{"compound": "monoclinic HfO2", "system": "native O interstitial paired with Hf-site Si, charge +1, spin 1/2, about C1 symmetry, nucleus: O with 4 Hf at 2.12 to 2.24 Å, 3.58 Å from the atom with the most spin", "method": "PBEsol on HSE06 geometries", "¹⁷O isotropic hyperfine coupling constant [MHz]": -4.33, "electron–nuclear dipolar coupling constant T for ¹⁷O (A∥ = A_iso + 2T) [MHz]": -4.42, "¹⁷O nuclear quadrupole coupling e²Qq/h [MHz]": -0.75, "∫(ρ↑ − ρ↓) dV over the atom's Voronoi cell [electrons]": 0.027}
{"compound": "alpha-quartz SiO2", "system": "interstitial F paired with O-site F, charge -1, spin 1/2, about C1 symmetry, nucleus: O with 2 Si at 1.61 to 1.65 Å, 1.65 Å from the atom with the most spin", "method": "r2SCAN on HSE06 geometries", "remark": "this charge is never the stable one; in a test radical the isotropic part was over 25% off the all-electron value", "¹⁷O isotropic hyperfine coupling constant [MHz]": -56.7, "electron–nuclear dipolar coupling constant T for ¹⁷O (A∥ = A_iso + 2T) [MHz]": -4.13}
{"compound": "α-Al2O3", "system": "missing Al atom paired with O-site F, charge -1, spin 1/2, about C1 symmetry, nucleus: O with 3 Al at 1.87 to 1.94 Å, with the most spin", "method": "r2SCAN on HSE06 geometries", "remark": "in a test radical the isotropic part was over 25% off the all-electron value", "¹⁷O isotropic hyperfine coupling constant [MHz]": -91.9, "electron–nuclear dipolar coupling constant T for ¹⁷O (A∥ = A_iso + 2T) [MHz]": -109}